Dy on BeTe(001)
functional: r2SCAN
interfacial energy per unit area (γ_int): -1.38 J/m2

Dy₀.₉Al₀.₁O₁.₀₉N₀.₂₇ gate dielectric on silicon
functional: r2SCAN with hybrid band edges
remark: a learned potential made the glass; this method failed its lab check; 4f levels left out
electron barrier height: 1.395 eV
hole barrier height: 1.377 eV

orthorhombic potassium niobate (100)/rhombohedral RbHoO₂ (0001)
functional: r2SCAN+rVV10 with HSE06 band edges
remark: 4f levels left out
VBM of KNbO₃ relative to RbHoO₂: -2.05 eV
CBM of KNbO₃ relative to RbHoO₂: -3.82 eV

bilayer with hafnium nitride bromide on top of platinum diselenide
functional: r2SCAN+rVV10 with HSE06 band edges
CBM of HfNBr relative to PtSe₂: 0.068 eV

Pm-3m LaSn3(100) on Cmc21 Ag2GeS3(100)
functional: r2SCAN+rVV10
shortest interfacial contact distance: 2.69 Å
dipole-induced potential shift at the interface: -1.33 eV

trigonal Ti₆O (10-10)/tetragonal Ti₅Se₄ (100) junction
functional: r2SCAN+rVV10
work per unit area to separate the interface into two free surfaces: 2.16 J/m2
shortest interfacial contact distance: 2.12 Å
contact potential difference Φ(Ti₆O) − Φ(Ti₅Se₄): -0.16 eV

Fd-3m YNi2(110) on F-43m InP(110)
functional: r2SCAN+rVV10
shortest interfacial contact distance: 2.14 Å
dipole-induced potential shift at the interface: -1.42 eV

Cmcm ZrSi2(010) on Pm-3m BaZrO3(100)
functional: r2SCAN+rVV10
remark: this method failed a lab check: work of separation
work per unit area to separate the interface into two free surfaces: 1.68 J/m2

ScIn₃ contact on AlGaAs₂ (110)
functional: r2SCAN
interfacial energy per unit area (γ_int): 0.44 J/m2

strontium oxide gate dielectric on Ga₂AsSb
functional: r2SCAN with hybrid band edges
remark: a learned potential made the glass; this method failed its lab check
electron barrier height: 1.545 eV
hole barrier height: 2.175 eV

R32 Ni3Se2(10-11) on Fm-3m SnF3(100)
functional: r2SCAN+rVV10 with HSE06 band edges
remark: this method failed a lab check: a barrier's change between two metals on one substrate
electron injection barrier: 1.06 eV
hole injection barrier: 2.91 eV

Fm-3m AcH2(111) on Cmc21 K2S3(110)
functional: r2SCAN+rVV10 with HSE06 band edges
remark: this method failed a lab check: a barrier's change between two metals on one substrate
electron injection barrier: 0.55 eV
hole injection barrier: 1.82 eV